DFT results

According to harmonic transition-state theory on RPBE//rev-vdW-DF2, the reaction RhCl(CO)* → RhCl* + CO* on Rh(111) precovered with 3.0 Cl per nm² (1.01 nm² cell) (remark: the saddle has no imaginary mode on a rigid slab) has a base-10 logarithm of the forward reaction rate constant in s⁻¹ at 200 °C of 3.7, a base-10 logarithm of the forward reaction rate constant in s⁻¹ at 300 °C of 5.2, a base-10 logarithm of the forward reaction rate constant in s⁻¹ at 400 °C of 6.3 and a log10 of the reverse reaction rate per site in s⁻¹ at unit coverages and 300 °C of 9.3.

At the harmonic transition-state theory on RPBE//rev-vdW-DF2 level, the reaction MoCp(CO)2(NO)* → Mo(cyclo[CCHCHCHCH])(CO)2(NO)* + H* on Mo(110) precovered with 1.1 (Cp) per nm² (1.75 nm² cell) (remark: it may split as it lands; the barrier may be too high, as the path starts above the reactants' lowest state; may be too fast, as any rise to the separated fragments isn't counted) shows a base-10 logarithm of the forward reaction rate constant in s⁻¹ at 200 °C of -11.7, a base-10 logarithm of the forward reaction rate constant in s⁻¹ at 300 °C of -7.4 and a base-10 logarithm of the forward reaction rate constant in s⁻¹ at 400 °C of -4.4.